Simulation summary

At the DD-PBE0 on HSE06 geometries level, Ru replacing Al (Ru(Al)) in AlN (aluminum nitride) (charge -1, spin 1, about C3v symmetry, nucleus: Al with 4 N at 1.88 to 1.90 Å, 5.41 Å from the atom with the most spin, mean of 3 alike) (remark: the ground state is unsure) shows a quadrupole coupling eQVzz/h of ²⁷Al of 2.10 MHz and a net spin on the atom (in its Voronoi cell) of 0.001 electrons.

At the DFT-HSE06 level, the complex formed by H at an interstitial site and Ga replacing Al (H(i)–Ga(Al)) in θ-alumina (charge 0, spin 1/2, on the Al site with 4 O at a mean 1.77 Å, about C1 symmetry, nucleus: Al with 6 O at 1.82 to 2.02 Å, 4.32 Å from the atom with the most spin) (remark: this charge is never the stable one) shows a quadrupole coupling eQVzz/h of ²⁷Al of -5.21 MHz, a field-gradient asymmetry η of 0.86, a net spin on the atom (in its Voronoi cell) of 0.005 electrons, a net s spin on the atom (in its PAW sphere) of 0.002 electrons, a net p spin on the atom (in its PAW sphere) of 0.003 electrons and a net d spin on the atom (in its PAW sphere) of 0.001 electrons.